{"compound": "molybdenum", "space_group": "#229", "system": "cleavage fracture on a (100) plane decorated with Hf_Mo substitutional defects, 2.52 Hf per nm² or 1 per 4 primitive cells of the plane, neutral cell, cut between atomic planes 1.58 Å apart, with Hf on the relaxed surface after cleaving", "method": "r²SCAN", "remark": "r2SCAN probably overstates the clean faces' magnetism", "work function (of the face with Hf) [eV]": 3.8}